## CeRe$_{2}$O$_{7}$ (Cmcm)
r2SCAN+U results
density: 8.14 g/cm³
energy above competing phases: 165 meV/atom
states at Fermi level: 0.28 per eV per atom

## BaCaCl4 (P21/m)
r2SCAN+rVV10 results
density: 3.36 g/cm³
energy above competing phases: 29 meV/atom
cohesive energy: 4.50 eV/atom

## ZrAs (P63/mmc)
r²SCAN results
density: 6.59 g/cm³
energy above competing phases: 63 meV/atom
cohesive energy: 5.55 eV/atom
states at Fermi level: 0.54 per eV per atom

## BaSr$_{2}$UO$_{6}$ (Pc)
r²SCAN results
density: 6.38 g/cm³
energy above competing phases: 11 meV/atom
cohesive energy: 6.15 eV/atom